First-principles data

C54 TiGe2 (Fddd), (001) surface, 6.6 Å film; revPBE (remark: doubtful: it includes the strain energy of another functional's geometry); γ_surf 1.4 J m-2